[hybrid DFT (HSE06)] NbPuO4 (space group C2/c, No. 15): calculated min. direct gap = 2.67 eV, calculated band gap including spin-orbit coupling = 2.50 eV